First-principles data

## K3CsSeS5 (Cm, no. 8)
GGA-PBE results
remark: doubtful: it includes the strain energy of another functional's geometry
E_mix (ref. CsK3Se6 and CsK3S6, both Cm): 2.447 meV per atom

## CsK3Se2S4 (Cm)
HSE results
remark: doubtful: it includes the strain energy of another functional's geometry
E_mix (ref. CsK3Se6 and CsK3S6, both Cm): 8.288 meV per atom